DFT results

one-shot HSE06 on r²SCAN+rVV10 orbitals and geometries run on free-standing ZrO2 slab (parent phase: polar orthorhombic Pca21, orientation: (110), cation layers: 12), polar axis ∥ c, adsorbate-free (remark: not checked against measurements; the k-mesh can miss a band edge) finished: EA (bulk band edge, mean of both faces) = 1.25 eV
one-shot HSE06 on r²SCAN+rVV10 orbitals and geometries run on free-standing HfO2 slab (parent phase: polar orthorhombic Pca21, orientation: (111), cation layers: 2), polar axis ∥ c, double-sided H2O adsorption at 4 per 45 Å² per face (remark: not checked against measurements; some molecules are loosely bound and turn easily; sensitive to the arrangement of H; the k-mesh can miss a band edge) finished: bulk-based EA of the positively polarized surface = 0.18 eV, electron affinity from the bulk CBM at the negative polar surface = 0.57 eV
one-shot HSE06 on r²SCAN+rVV10 orbitals and geometries run on free-standing rock-salt (Fm-3m) MgO(210) slab with 5 cation layers, no adsorbates (remark: not checked against measurements; the k-mesh can miss a band edge) finished: EA (bulk band edge, mean of both faces) = -0.48 eV
r²SCAN+rVV10 run on m-Hf0.5Zr0.5O2 (-101) slab in vacuum (P21/c, 8 cation layers), Hf and Zr ordered on alternating planes, unpassivated (remark: not checked against measurements; the k-mesh can miss a band edge) finished: EA (bulk band edge, mean of both faces) = 2.44 eV
one-shot HSE06 on r²SCAN+rVV10 orbitals and geometries run on freestanding GaN thin film with (0001) orientation and 3 cation layers derived from the wurtzite structure (P63mc), 2 by 2 cell, the positive face taking up 3 F⁻ and the negative face the same number of H⁺ for every 35 Å² (remark: not checked against measurements; sensitive to the arrangement of H; the k-mesh can miss a band edge) finished: bulk-based EA of the positively polarized surface = 4.87 eV, electron affinity from the bulk CBM at the negative polar surface = 1.75 eV
r²SCAN+rVV10 run on unsupported ultrathin film of alpha-phase Al2O3 (corundum, R-3c) consisting of 3 cation layers parallel to (11-20), Miller indices referred to a 4.8 × 4.8 × 13.0 Å cell, clean surface (remark: not checked against measurements; it may have no barrier to the lower form; only metastable; the k-mesh can miss a band edge) finished: EA (bulk band edge, mean of both faces) = 1.74 eV
HSE06 on r²SCAN+rVV10 geometries run on freestanding AlN thin film with (0001) orientation and 4 cation layers derived from the wurtzite structure (P63mc), 2×2 surface unit cell (33 Å²) with 3 each of OH⁻ and H⁺ adsorbed on the positive and negative sides, respectively (remark: not checked against measurements; sensitive to the arrangement of H; the k-mesh can miss a band edge) finished: bulk-based EA of the positively polarized surface = 0.54 eV, electron affinity from the bulk CBM at the negative polar surface = -0.67 eV
one-shot HSE06 on r²SCAN+rVV10 orbitals and geometries run on unsupported ultrathin film of rutile-phase TiO2 (P42/mnm) consisting of 6 cation planes parallel to (101), bare slab, in-plane cell relaxed, areas from the unrelaxed cell (remark: not checked against measurements; one-shot gaps come out too wide in this compound; the k-mesh can miss a band edge) finished: EA (bulk band edge, mean of both faces) = 3.77 eV